First-principles data

Crystal; Symmetry; Method; Elastic modulus C44 [GPa]; Poisson's ratio νH in the Hill approximation; Longitudinal sound velocity vl (polycrystalline) [km/s]; Polycrystalline transverse sound velocity [km/s]; Debye temperature ΘD from the average sound velocity [K]
Ba2SrSb2; No. 164; PET-MAD-S 1.6 (machine-learned potential); 18.19; 0.269; 3.280; 1.844; 174.6